Mn3Ru (space group Cmcm) by r2SCAN -> magnetic moment 0.97 μ_B/atom
SrPdF6 (space group R-3m) by r2SCAN -> magnetic moment 0.00 μ_B/atom